Simulation summary

the second intermediate in the aqueous cleavage of the Ge-N bond of GeF3-NH2 (a cluster model of the oxidised surface of a nitride of Ge) by HF with H3O⁺ (3 further explicit waters, etchant at 1 mol/L, its parts already together, associative path; at this point: adduct) was studied in B3LYP-D4/C-PCM, where its Ge-N distance (bond to the leaving group) equals 1.933 Å.